iron cobalt boride Fe₃CoB₄ (#6), uniaxial [001] strain of -2% | r2SCAN | electronic density of states near the Fermi level (within about 0.2 eV): 0.592 states/eV per atom | spin polarization ratio near the Fermi energy: -26.81 % | largest local magnetic moment (spin contribution): 2.039 μ_B | E(ε) − E(0): 3.098 meV/atom | σ (uniaxial, tension positive): -6.066 GPa